| Formula | Space group | System | Theory | Remark | Result |
|---|---|---|---|---|---|
| beta-Mn-type Pd3Ag2S | - | (001) facet, 7.2 Å thick layer | DFT-PBEsol | - | work function 4.86 eV |
| nickel tantalate | #136 | substitutional Ag on the Ta site (Ag_Ta), 25% Ag doping | PBEsol+SOC | doubtful: the moment doesn't fit the electron count, so bands are partly filled on this k-mesh | net spin moment of the cell 1.169 μB; largest spin moment on one atom 0.730 μB; largest orbital moment on one atom, in size 0.101 μB |